At the r2SCAN level, In2Ga3Sn2 (space group P-1) shows a main component V_zz of the EFG tensor at In of 8.49 ×10²¹ V/m², an EFG asymmetry parameter η at the In site of 0.35, a magnitude of the In quadrupole coupling constant of 158 MHz, a frequency of the uppermost In NQR line of 26.1 MHz, a main component V_zz of the EFG tensor at Sn of -4.46 ×10²¹ V/m² and an EFG asymmetry parameter η at the Sn site of 0.17. According to r2SCAN, calcite-type ZnCO3 has a main component V_zz of the EFG tensor at Zn of -1.37 ×10²¹ V/m², an EFG asymmetry parameter η at the Zn site of 0.00, a magnitude of the Zn quadrupole coupling constant of 4.05 MHz, a frequency of the uppermost Zn NQR line of 1.21 MHz, a main component V_zz of the EFG tensor at C of 2.92 ×10²¹ V/m² and an EFG asymmetry parameter η at the C site of 0.00.